Calculated properties

With LAK on r²SCAN geometries, we obtain for an O atom (bonded to 1 Ga and 3 Zn; 3.64 Å from the defect) at an O vacancy holding one H (charge +1; as H on metal; the missing O was bonded to 1 Ga and 2 Zn; nearest metals Zn at 2.1 Å, Ga at 2.2 Å, Zn at 2.5 Å, Zn at 3.3 Å and Ga at 3.8 Å) in low-density non-crystalline InGaZnO4 (mass density 5.53 g/cm³) (remark: such values missed their lab check; a learned potential made the glass; includes a lasting rearrangement of the glass) an electric quadrupole coupling constant C_Q of the O-17 nucleus of 1.90 MHz.